inward diffusion of F at the Ru/Si-terminated CsCl-type RuSi(110) surface, the most weakly bound atom of an adsorbed layer of 9.6 F atoms/nm² (7 per cell), with the others left on the surface, from its most stable site on the surface to that up to 2.15 Å deep / BEEF-vdW on rescaled rev-vdW-DF2 geometries (remark: not checked against measurements; metastable, as a structure with another adatom moved lies lower; the saddle leads to a state with a displaced host atom) / energy barrier for the entire pathway, neglecting zero-point vibrational energy: 3.93 eV
breaking of the Hf-O bond by aqueous F⁻ in hafnium silicate modeled as the cluster Hf(OSiH3)2(OH)-OSiH3, 3 added explicit waters, c(etchant) = 1 mol/L, via initial addition of the new group to the metal / ωB97M-V/SMD//B3LYP-D4 (remark: this method missed its lab check; includes the metal's uptake of water; the metal may hold too few waters; forms with a further bridge, which can be much lower, were left out) / electronic energy of the pre-reaction complex with respect to the separated reactants: -123.0 kJ/mol / electronic energy of the first saddle point (Hf–F bond formation) measured from the separated reactants: -101.5 kJ/mol / relative electronic energy of IM1 with the bond uncleaved and a new non-water group on the metal center (separated reactants as zero): -161.4 kJ/mol / E_el(TS2, 2 H transfers) − E_el(separated reactants): -104.6 kJ/mol / IM2 electronic energy vs. isolated reactants (non-water ligand added to metal, target bond unbroken): -132.3 kJ/mol / electronic energy of TS3 (Hf-O bond cleavage) relative to the separated reactants: -100.4 kJ/mol
charge-compensated Sc-doped tetragonal HfO2 (P42/nmc) with Sc on 12.5% of cation sites and vacancies on 3.12% of O sites, -2% biaxial strain relative to the polar phase's (001) plane, lowest-energy orientation for this phase, one Hf28Sc4O62 SQS cell / HSE06 on r²SCAN+rVV10 geometries (remark: the same calculation in r2SCAN+rVV10 missed its lab check) / energy relative to the polar orthorhombic Pca2_1 film: -6.9 meV per formula unit
F-covered GaN(0001) having three F atoms for each four uppermost Ga, etch step *GaF + *N + HF(g) + H2O(g) → *GaF-F + *N-H + H2O(g), where F is shared with Ga (HF splitting its H-F bond over GaF and N, with H2O as the proton's relay), 1.05 nm² cell, N site starting with 1.95, 1.97, 1.98 and 1.99 Å bonds to Ga / rev-vdW-DF2//r²SCAN+rVV10 (remark: not checked against measurements; other bonds change too; the polar slab has an unscreened field) / ΔE_co-ads of the two molecules prior to reaction (negative means binding): -2.81 eV
gas-phase ligand exchange via proton transfer AlF3 + (CH3)3CNH2 → Al((CH3)3CNH)F2 + HF / PW6B95-D3(BJ)//ωB97X-D3(BJ) / heat of reaction ΔH at 298 K: 75.1 kJ/mol
CdTe, Sb(Cd) defect, M_tot = 1 μ_B at q = +2, M_tot = 0 μ_B at q = +1 / HISS (remark: such values missed their lab check) / E_rel (q = +2, from the q = +1 geometry): 0.23 eV / Huang-Rhys parameter for charge state +2, from the relaxed geometry of charge state +1: 17 / energy of the effective phonon mode at charge +2, 1D configuration coordinate for the +2/+1 transition: 13 meV / E_rel (q = +1, from the q = +2 geometry): 0.27 eV / Huang-Rhys parameter for charge state +1, from the relaxed geometry of charge state +2: 18 / energy of the effective phonon mode at charge +1, 1D configuration coordinate for the +2/+1 transition: 14 meV
F⁻-induced Si-Ge bond rupture with NH4⁺ present in the SiH(GeH3)2-GeH3 cluster model of SiGe in aqueous media, associative route in 1 M pre-associated etchant with 3 extra explicit solvent waters / PBE0-D3(BJ)/SMD//B3LYP-D4 (remark: this method missed its lab check) / free energy of the pre-reaction complex with respect to the isolated reactants at 25 °C: 28.0 kJ/mol / free-energy difference at 25 °C (first intermediate, an adduct, minus separated reactants): 61.6 kJ/mol / Gibbs free energy of the second intermediate (bond cleaved, new group on the central atom) relative to the separated reactants at 25 °C: 89.2 kJ/mol / Gibbs energy at 25 °C of the third activated complex (formation of the Si–O bond and transfer of hydrogen) taking the separated reactants as zero: 104.0 kJ/mol / Gibbs free energy of the product complex relative to the separated reactants at 25 °C: 18.5 kJ/mol
InP, P(In)–Vac(In) pair, charge -1, Cs symmetry, local vibrational mode: the 3rd highest of 10 found about its light atoms / PBEsol at r²SCAN's lattice (remark: further local modes may be missing) / harmonic wavenumber for a supercell of 64 lattice sites with single-k-point sampling: 358 1/cm
hydrogen-terminated 4H-SiC(0001) with one Si-H bond per top-layer Si atom, etch step (*C)3Si• + Br2(g) → (*C)3SiBr + Br(g) (the dangling bond taking Br from Br2), 0.98 nm² slab model / HSE06-D3(BJ)//r²SCAN+rVV10 (remark: on the hexagonally stacked one of this polytype's two terraces) / computed band gap of the thin slab before the reaction step, including surface states: 2.21 eV / pre-reaction highest occupied energy level of the slab with respect to vacuum: -5.63 eV / vacuum-referenced lowest unoccupied eigenvalue of the slab prior to the step: -3.42 eV / computed electronic band gap of the thin slab model at the end of the step, including surface states, with any evolved gas removed: 3.42 eV / vacuum-referenced energy of the slab's highest occupied state after reaction and desorption of any volatile product: -6.66 eV / E_LUMO of the reacted slab (E_vac = 0, any gas product removed): -3.24 eV
a-Ga-Zn-O (cation ratio Ga:Zn = 1:1), Zn atom (neighbours O at 1.95, 1.99 and 2.04 Å; H at 1.64 Å; nearest metal Zn at 2.84 Å; 1.64 Å from the defect) at interstitial H (charge -1; as H on metal; nearest metals Zn at 1.6 Å, Ga at 1.8 Å, Zn at 2.4 Å, Ga at 3.0 Å and Zn at 3.1 Å) / r2SCAN (remark: such values missed their lab check; a learned potential made the glass; usually not the lowest form at this charge) / C_Q(⁶⁷Zn): 16.8 MHz / electric-field-gradient (EFG) asymmetry η: 0.26
InGaZnO4 in a low-density amorphous state at 5.53 g/cm³, O atom (neighbours Ga at 1.82 Å (which has 4 O), Ga at 1.89 Å (5 O), Zn at 2.01 Å (5 O)), pristine structure from quench run 6, 1 eV line broadening, absolute energy scale set by the measured peak of ZnO / r²SCAN with a full core hole (remark: such values missed their lab check; a learned potential made the glass) / oxygen K-edge XAS onset (0.25 Mb cross-section threshold): 532.40 eV / O K-edge absorption centroid position in the 528–548 eV window: 538.72 eV / O K-edge XAS peak position (only peak): 535.3 eV
Si, Bi(Si)–Cl(i) pair, M_tot = 0 μ_B at q = +2, M_tot = 1 μ_B at q = +1 / HSE06 + one-dimensional multiphonon theory (remark: one charge is never the lowest (negative U); the pair isn't bound at some charges; from an extrapolated curve; such values missed their lab check badly, and real capture can be far faster) / direct nonradiative multiphonon hole capture cross section at T = 300 K, initial charge state +1: 1.5e-18 cm² / direct nonradiative multiphonon hole capture cross section at T = 150 K, initial charge state +1: 3.9e-20 cm² / direct nonradiative multiphonon hole capture cross section at T = 450 K, initial charge state +1: 6.4e-18 cm² / direct multiphonon hole capture coefficient at 300 K for the defect in charge state +1: 2.3e-11 cm³/s / E_a of the hole-capture cross-section σ_p(T) around 300 K (initial charge state q = +1): 0.11 eV
the gas-phase protolysis TaCp(CO)4 + HCl → TaCl(CO)4 + CpH / transition-state theory with Eckart tunneling on PW6B95-D3(BJ)//ωB97X-D3(BJ) (remark: the same calculation in ωB97M-V missed its lab check on rates) / common logarithm of the high-pressure limiting rate coefficient in cm³ molecule⁻¹ s⁻¹ at 100 °C: -35.1 / common logarithm of the high-pressure limiting rate coefficient in cm³ molecule⁻¹ s⁻¹ at 200 °C: -30.5 / common logarithm of the high-pressure limiting rate coefficient in cm³ molecule⁻¹ s⁻¹ at 300 °C: -27.5 / common logarithm of the high-pressure limiting rate coefficient in cm³ molecule⁻¹ s⁻¹ at 400 °C: -25.4
low-cristobalite SiO2(101) (single-silanol coverage: 4.9 nm⁻²), band of the antisymmetric C-H stretch of CH3 bonded to N (the higher in wavenumber of 2 such; 5 modes per cell) at the reacting site after the step Hf-O-H* + Hf(NMe2)4 → Hf-O-Hf(NMe2)3* + HNMe2 (earlier: HfCl4 binds at O-H and loses Cl as HCl, then H2O replaces the grafted group's Cl with OH, releasing HCl (three times)), A_cell = 1.6 nm² / r²SCAN+rVV10 (remark: such values missed their lab check in r2SCAN+rVV10; the product may have lower forms) / mean harmonic wavenumber weighted by IR intensity: 3067 1/cm / 0→1 transition wavenumber (Morse oscillator estimate): 2937 1/cm / ω_harm (D in place of H): 2269 1/cm
O at the grain boundary of a Σ5 (001) twist bicrystal of fcc Rh, solute in interstitial positions, 2.77 per nm² of boundary area / LAK + Landauer transport (remark: the same calculation in r2SCAN missed its lab check on pure metals' clean boundaries; may not be converged) / solute contribution to the specific grain boundary resistance: 0.016 fΩ m² / resistance–area product (RA): 0.391 fΩ m² / mean reflection coefficient for electrons: 48.4 % / area-normalised Landauer conductance, G/A: 1.238 ×10¹⁵ S/m²
TiN/Al0.67Sc0.33N/TiN stack in short circuit ((0001)-oriented wurtzite film, Ti-terminated (111) electrodes), 8 cation planes thick, ordered alloy with zigzag chains of the rarer cation, rock-salt TiN strained to fit the film, single domain, with Si in place of all the outermost cations at its top interface, polarized away from the top interface, planes counted from the interface that the polarization points away from / r²SCAN+rVV10 (remark: not checked against measurements; the electrode is strained by up to 5.6%; an interface reacted) / DOS at the Fermi level in cation layer 1: 0.027 per eV per cation / DOS at the Fermi level in cation layer 2: 0.017 per eV per cation / DOS at the Fermi level in cation layer 3: 0.0040 per eV per cation / DOS at the Fermi level in cation layer 4: 0.00074 per eV per cation / DOS at the Fermi level in cation layer 5: 0.00023 per eV per cation / DOS at the Fermi level in cation layer 6: 0.00071 per eV per cation
pristine Ir(111), band of the antisymmetric deformation of CH3 bonded to Si (6 modes per cell) at the reacting site after the step SiHMe3 → SiMe3* + H*, A_cell = 1.0 nm² / rev-vdW-DF2 (remark: not checked against measurements; the product may have lower forms) / IR band intensity per simulation cell (electric field along the surface normal): 2.8 km/mol
aqueous cleavage of the Si-O bond of Si(OH)3-OSi(CH3)3 (a cluster model of a silylated oxide or low-k film) by HF with H3O⁺, explicit solvation by 3 extra waters, 1 molar etchant in preassociated form, associative channel, distinct from the lowest channel identified / LC-ωPBE-D3(BJ)/SMD//B3LYP-D4 (remark: this method missed its lab check) / ΔG‡ at 25 °C (maximum rise in G from the reactants or any prior minimum): 77.0 kJ/mol
gas-phase abstraction Sc(Me-amd)3 + CH3 → Sc(CH3NC(CH3)NCH2)(Me-amd)2 + CH4, Me-amd: N,N'-dimethylacetamidinate / PW6B95-D3(BJ)//ωB97X-D3(BJ) (remark: the same calculation in ωB97M-V missed its lab check on transition metals' reaction enthalpies) / heat of reaction ΔH at 298 K: -92.9 kJ/mol
β-Si3N4(0001) with 6.0 NH2/nm² and 6.0 NH/nm², band of the antisymmetric Si-N stretch of NH2 bonded to two Si (one mode per cell) at the reacting site after the step N-MoCl4* + NH3 → N-MoCl3(NH2)* + HCl (earlier: MoCl5 binds at N-H and loses Cl as HCl; one surface proton had also moved), A_cell = 1.5 nm² / PBEsol (remark: such values missed their lab check in r2SCAN+rVV10; the product may have lower forms; less sure, as it couples to atoms that were held) / harmonic frequency ω: 734 1/cm
product complex of the gas-phase silylation Rh(acac)(cod) + SiHCl3 → Rh(SiCl3)(cod) + Hacac, singlet; Hacac: acetylacetone (enol), acac: acetylacetonate, cod: 1,5-cyclooctadiene / ωB97X-D3(BJ) / hydrogen–oxygen distance for the bond that the reaction forms: 0.99 angstrom / Mayer bond order of the H–O bond formed in the reaction: 0.90
bare MgO(100), ordered monolayer of the amine C12H27N (R-NH2 → RNH2*, R = dodecyl), 3.25 molecules per nm², 2 per cell / BEEF-vdW on rev-vdW-DF2 geometries (remark: this kind of calculation missed its lab check; such changes were mostly too negative) / work function shift ΔΦ on coating (vacuum-level step, excluding band bending): -1.38 eV
the aqueous cleavage of the Si-O bond of Si(OSiH3)(OH)2-OSiH3 (a cluster model of SiO2) by H3PO4, 6 further explicit waters, etchant at 1 mol/L, an alternative to the lowest path found, associative path / LC-ωPBE-D3(BJ)/SMD//B3LYP-D4 (remark: this method missed its lab check) / ΔG‡ at 25 °C (maximum rise in G from the reactants or any prior minimum): 70.9 kJ/mol
Aurivillius-phase SrBi2Ta2O9 (Cmc21), Ag on Bi's site / HSE06 / most positive stable charge: 3 e / lower limit of the stable charge states: -2 e